First-principles data

Q: What does RPBE + transition-state theory with r2SCAN vibrations give for an adatom of silicon on the (11-20)-oriented surface of Fe2P-type Pd2Si terminated by palladium atoms (bulk-truncated surface, most stable termination) (remark: the same calculation in r2SCAN missed its lab check on pure metals' adatoms; the vibrations may not be converged with the k-points; a lower path may exist; no saddle was resolved above the path's highest minimum; the saddle point is unconfirmed; this ideal face wouldn't be stable in equilibrium; the crystal distorts easily, so it may depend on the cell; may be far off, as the crystal is nearly unstable; an unusually large prefactor, for which the harmonic approximation is untested)?
A: The log10 of the [001]-direction defect diffusion coefficient in cm²/s at 300 °C is -6.6, the lg(δD) for surface mass transport parallel to [001], δD in cm³/s, T = 100 °C, stoichiometric crystal is -27.9, the lg(δD) for surface mass transport parallel to [001], δD in cm³/s, T = 300 °C, stoichiometric crystal is -22.7 and the lg(δD) for surface mass transport parallel to [001], δD in cm³/s, T = 400 °C, stoichiometric crystal is -21.3.